DFT results

FH$_2$La in P4/mmm | optB88-vdW | m$_h$* (harmonic average over directions) 0.710 m0